Computed values

bilayer of MoSiGeN4 (N-Ge-N-Mo-N-Si-N from the bottom) on MoSi2N4 with its upper layer shifted 5/12 of the cell's long diagonal from AbBcBbA AcCbCcA stacking, sites lettered from the bottom, anions in capitals, strained to a common lattice, AbBcBbA BaAcAaB is at 1/3 by r²SCAN+rVV10 (remark: not checked against measurements) => stacking energy relative to AbBcBbA BaAcAaB 14.24 meV per unit cell, interlayer spacing d (between the facing atomic planes) 2.905 Å, electrostatic potential of the top vacuum region relative to the bottom one 619.7 mV